Computed values

formula, system, theory, remark, result
"B–Hg pair (neutral atoms, isolated)", lowest electronic state identified, scalar-relativistic r2SCAN, -, ε_HOMO(R = 0.2 Å) -5.67 eV; ε_HOMO(R = 0.25 Å) -5.60 eV; ε_HOMO(R = 0.3 Å) -5.30 eV; ε_HOMO(R = 0.35 Å) -5.00 eV; ε_HOMO(R = 0.4 Å) -4.85 eV; ε_HOMO(R = 0.45 Å) -4.79 eV
otherwise H-covered Si(110), "reaction Si2H6(g) → SiH3* + SiH3* (dissociative adsorption) at two bonded surface atoms (bare Si and bare Si), 1.25 nm² cell", RPBE//r2SCAN+rVV10, not checked against measurements, precursor-state adsorption energy before reaction (negative = bound) 0.19 eV; product energy referenced to the separated reactants -1.51 eV
short-circuited capacitor of tetragonal P4mm KNbO3(001) with TiC(001) electrodes, "17 cation planes thick, ending in NbO2, rock-salt TiC strained to fit the film, abrupt single-domain model", RPBE on r2SCAN+rVV10 geometries, "the same calculation in r2SCAN+rVV10 missed its lab check; the electrode is strained by up to 8.1%; sensitive to the k-mesh; carriers spilled into the film in r2SCAN+rVV10, so barriers and fields reflect a pinned band edge, not the interface; includes any change in the interface's bonding", change in electron Schottky barrier height on polarization reversal (P away from minus toward the electrode) 0.31 eV
the gas-phase oxygen transfer RhCl3 + N2O → RhOCl3 + N2, -, PW6B95-D3(BJ)//ωB97X-D3(BJ), the same calculation in ωB97M-V missed its lab check on transition metals' reaction enthalpies; a ground state's spin is unsure, enthalpy of reaction at 298 K -88.1 kJ/mol
a 2-atom Sb cluster on bare monoclinic HfO2(-111), "lowest form found, unreacted with the surface", HSE06+D3(BJ)//r2SCAN+rVV10, the same calculation in r2SCAN+rVV10 missed its lab check, "Eb = [n E_adatom/slab − E_cluster/slab − (n − 1) E_slab]/n 0.90 eV; E_detach (one atom to an isolated adatom) 1.80 eV; E_bind per atom, free-atom reference (positive = stable) 2.28 eV"
sublimation of crystalline Ru3(CO)12 as intact molecules, "P21/c phase, molecular solid, 4 formula units in each primitive cell", PBE0-D4//rev-vdW-DF2, the same calculation in rev-vdW-DF2 missed its lab check on differences between like compounds, "static energy of sublimation ΔE_sub, phonons and molecular vibrations excluded 119.1 kJ/mol; molar enthalpy of sublimation at T = 298 K 113.1 kJ/mol; change in D4 dispersion energy on sublimation (static, gas minus crystal) 139.3 kJ/mol"
In2O3 (Ia-3) with W on 3.12% of the In sites (9.5×10²⁰ cm⁻³), "periodic array of neutral dopants, site beside 6 O, at the undoped r2SCAN lattice, site symmetry 2, no spin-orbit coupling", r2SCAN meta-GGA, "not checked against measurements; another form is close in energy, and other methods may prefer it", "electron–dopant coupling strength (RMS matrix element × cell volume, Δk = 0.62 Å⁻¹, 1.21 eV from the CB edge) 40 eV Å³"
WF6 on clean InP(110), associative (non-dissociative) adsorption at 0.68 nm⁻², ωB97M-V//r2SCAN+rVV10, the same calculation in r2SCAN+rVV10 missed its lab check, "adsorption energy, defined as E(adsorbate/surface) − E(surface) − E(free adsorbate) -0.84 eV"